Calculated properties

At the r²SCAN level, SrPd5Si2 (Immm) shows a width of hyperbolic range of 0.00 eV and a mean interband ε2 from 800 to 2500 nm of 35.

According to r²SCAN, Y3Pd4In2 (C2/m) has an elastic constant (C44) of 38.9 GPa, an elastic constant (C55) of 31.2 GPa, an elastic constant (C66) of 37.6 GPa, an elastic constant (C15) of 3.8 GPa, an elastic constant (C25) of 11.5 GPa and an elastic constant (C35) of 7.3 GPa.

According to r²SCAN+U, Li2NiSnO4 (I-4m2) has an electron density of states mass of 0.43 m_e, an effective density of conduction states at 300 K of 7.1e+18 per cm³, a distance to the next conduction band of its spin of 1.53 eV, a hole mass of 1.5 m_e, a hole density of states mass of 3.5 m_e and an effective density of valence states at 300 K of 1.6e+20 per cm³.

At the r²SCAN+rVV10 level, BaSrCuAl (R3m) shows a site moments (Ba) of 0.07 μB.

According to r²SCAN, La2Ag3GaAl4 (P-4m2) has a field gradient Vzz (La) of 6.35 ×10²¹ V/m², a field gradient's asymmetry (La) of 0.69, a quadrupole coupling size (La) of 31.6 MHz, a highest NQR line (La) of 6.43 MHz, a field gradient Vzz (Ga) of -6.00 ×10²¹ V/m² and a field gradient's asymmetry (Ga) of 0.00.

At the r²SCAN level, PtAu5 (Cmmm) shows an absorption of a small sphere in water (400 to 700 nm) of 24 μm²/μm³ and an absorption of a small sphere in water (700 to 1350 nm) of 4.4 μm²/μm³.

At the r²SCAN level, Ni3CuSi6 (R-3m) shows an interband ε2 (3 eV) of 16 and an interband ε2 (5 eV) of 10.

At the r²SCAN level, lanthanum disilicide (LaSi2) (P6/mmm) shows a unscreened plasma energy of free electrons of 6.14 eV, a least unscreened plasma energy over polarisations of 4.27 eV, a lowest plasmon of 13.94 eV, a plasmonic quality −ε1/ε2 at 633 nm of 0.73, a sunlight absorbed by an opaque piece of 35 % and a daylight through a 10 nm film of 31 %.

At the r²SCAN+rVV10 shifted to the HSE06 gap level, RbAgPbCl6 (P312) shows a refractive index at long wavelengths of 1.81, an electronic permittivity of 3.29, a refractive index at 589 nm of 1.79, a birefringence at long wavelengths of 0.052, a birefringence at 589 nm of 0.004 and an onset of direct absorption at 1 per μm of 1.88 eV.

At the r²SCAN level, Ni2AlP (P21/c) shows a states at the Fermi level of 0.28 per eV per atom.

At the r²SCAN level, Cu2ZnMnS4 (I-42m) shows a plasma frequency of 2.45 eV, a rms Fermi velocity of 3.62 ×10⁵ m/s, a resistivity times mean free path of 33.7 ×10⁻¹⁶ Ω m², a lowest plasma frequency of 2.37 eV, a highest plasma frequency of 2.59 eV and a resistivity times mean free path along best axis of 32.1 ×10⁻¹⁶ Ω m².

At the r²SCAN+rVV10 level, Li2AgCuBr4 (Pmn21) shows an energy above hull of 43 meV/atom, a cohesive energy of 3.08 eV/atom and a density of 4.20 g/cm³.